Crystal  Symmetry  System  Theory  Cell volume per atom [Å3/atom]
Mg3Y4Sn  R-3m  -2.4% strain applied along the [11-20] axis  r2SCAN  27
Pd4Ag5  Immm  +3% isotropic strain within the (100) plane  r2SCAN  17
RbNiF6  R-3m  -  LDA  13
Ba6SnO8  Fm-3m  -  r²SCANh  21